Within r²SCAN+rVV10, NiAg2Cu3 [P2/m] is found to have a near-Fermi-level density of states (DOS, window half-width ≈ 0.2 eV) of 0.402 states/eV per atom.
Ti2PdSb3 [P-4m2] (on the lattice of Hf2PdSb3) was studied in PBEsol, where its near-Fermi-level density of states (DOS, window half-width ≈ 0.2 eV) equals 0.797 states/eV per atom.
Within WC, D022 VNi3 [I4/mmm] is found to have a near-Fermi-level density of states (DOS, window half-width ≈ 0.2 eV) of 0.671 states/eV per atom and a Fermi-surface average of v_F of 2.711 10⁵ m/s.
Zn2Si [Fm-3m] was studied in r²SCAN+D4, where its near-Fermi-level density of states (DOS, window half-width ≈ 0.2 eV) equals 0.188 states/eV per atom and its Fermi-surface average of v_F equals 10.21 10⁵ m/s.
BaLaPd2Ga2 [P-3m1] was studied in r²SCAN+SOC, where its near-Fermi-level density of states (DOS, window half-width ≈ 0.2 eV) equals 0.759 states/eV per atom.
Within r²SCAN+D3(BJ), V2Se [P4/nmm] (using the V2Te cell parameters) is found to have a near-Fermi-level density of states (DOS, window half-width ≈ 0.2 eV) of 0.836 states/eV per atom.
HfZrPt2Ga4 [Amm2] was studied in r²SCAN-L, where its near-Fermi-level density of states (DOS, window half-width ≈ 0.2 eV) equals 0.386 states/eV per atom.
Within optB88-vdW, LaIrSiP [P4/nmm] is found to have a near-Fermi-level density of states (DOS, window half-width ≈ 0.2 eV) of 0.352 states/eV per atom.
Mg2Sc2Ni [I4/mmm] (ε_biax = +2% in the (001) plane) was studied in PBEsol, where its near-Fermi-level density of states (DOS, window half-width ≈ 0.2 eV) equals 0.551 states/eV per atom, its strain energy equals 4.859 meV/atom and its mean in-plane normal stress in the tension-positive convention equals 2.133 GPa.
TaW3Ni2 [Fmm2] was studied in BEEF-vdW, where its near-Fermi-level density of states (DOS, window half-width ≈ 0.2 eV) equals 0.920 states/eV per atom.
Within PBEsol, CuAl5 [P-1] is found to have a near-Fermi-level density of states (DOS, window half-width ≈ 0.2 eV) of 0.346 states/eV per atom, a Drude plasma energy ħω_p averaged over directions of 8.996 eV and a product of resistivity and electron mean free path, averaged over directions of 7.462 10⁻¹⁶ Ω m².
Within PBEsol, Pd3Al [I4/mmm] is found to have a near-Fermi-level density of states (DOS, window half-width ≈ 0.2 eV) of 0.498 states/eV per atom, a Fermi-surface average of v_F of 4.973 10⁵ m/s, a Voigt–Reuss–Hill shear modulus of 46.81 GPa, a polycrystalline Young's modulus (Hill) of 129.8 GPa, an elastic tensor component C11 of 212.1 GPa and an elastic tensor component C12 of 178.3 GPa.
Si3C [R3m] (under 7.5 GPa) was studied in r2SCAN (remark: doubtful: the k-mesh, or the interpolation on it, may be too coarse), where its near-Fermi-level density of states (DOS, window half-width ≈ 0.2 eV) equals 0.194 states/eV per atom, its Fermi-surface average of v_F equals 8.482 10⁵ m/s, its Drude plasma energy ħω_p averaged over directions equals 5.388 eV, its unscreened plasma energy in the basal plane equals 5.628 eV, its c-axis unscreened plasma energy equals 4.875 eV and its product of resistivity and electron mean free path, averaged over directions equals 15.34 10⁻¹⁶ Ω m².
Within r2SCAN, CrB-type YSi (-4.5% [010] uniaxial strain, lateral dimensions fixed) is found to have a near-Fermi-level density of states (DOS, window half-width ≈ 0.2 eV) of 0.472 states/eV per atom, a Fermi-surface average of v_F of 4.764 10⁵ m/s, a strain energy of 32.25 meV/atom and a σ_uniaxial (tensile > 0) of -11.13 GPa.
Ti2MoCu [Fm-3m] was studied in optB88-vdW+SOC, where its near-Fermi-level density of states (DOS, window half-width ≈ 0.2 eV) equals 0.805 states/eV per atom.
Within GFN1-xTB (tight binding), B3AlP3As [Amm2] (under 3 GPa) is found to have a near-Fermi-level density of states (DOS, window half-width ≈ 0.2 eV) of 0.007 states/eV per atom.